DFT results

Compound	Space group	System	Method	Shortest N-Co distance [Å]	Distance of N from the nearest ideal Co site [Å]
Co	P63/mmc	interstitial N, ferromagnetic, most stable site, N next to 6 Co	RPBE	1.86	1.77